CaBi2Ta2O9 (I4/mmm) by WC (remark: doubtful: it includes the strain energy of another functional's geometry) -> E_form -2.40 eV/atom
BaCu3Si (P4/nmm) by SevenNet-0 (machine-learned potential) -> E_form -0.20 eV/atom
CoCu3Ti3Al (C222) by PBEsol -> E_form -0.11 eV/atom
Cs2AgCoCl6 (P-3m1) by LDA -> E_form -1.46 eV/atom
Sr2In6Pb (P-3m1) by HSE06 (remark: doubtful: it includes the strain energy of another functional's geometry) -> E_form -0.33 eV/atom
Cu5Ga (Cmmm) by optB86b-vdW (remark: doubtful: it includes the strain energy of another functional's geometry) -> E_form -0.06 eV/atom
Zr4Ti4Ag3Au (I4mm) by SevenNet-l3i5 (machine-learned potential) -> E_form -0.16 eV/atom
In6AlPSb6 (Imm2) by PBEsol -> E_form -0.08 eV/atom